BaMnFeF7 [C2/c] by r2SCAN+U -> nearest neighbours (Fe–F) 1.92 Å, nearest neighbours (Mn–F) 2.08 Å, nearest neighbours (Ba–F) 2.68 Å
Tl<sub>4</sub>SIF [P2<sub>1</sub>/m] by r2SCAN+rVV10 -> nearest neighbours (Tl–F) 2.45 Å, nearest neighbours (Tl–S) 2.79 Å, nearest neighbours (Tl–I) 3.42 Å
Hf<sub>3</sub>Au<sub>2</sub>Al<sub>4</sub> [C2/m] by DFT-r2SCAN -> nearest neighbours (Au–Al) 2.53 Å, nearest neighbours (Hf–Al) 2.91 Å
PbBiO<sub>2</sub>At [I4mm] by DFT-r2SCAN -> nearest neighbours (Bi–O) 2.29 Å, nearest neighbours (Pb–O) 2.41 Å, nearest neighbours (Bi–At) 3.66 Å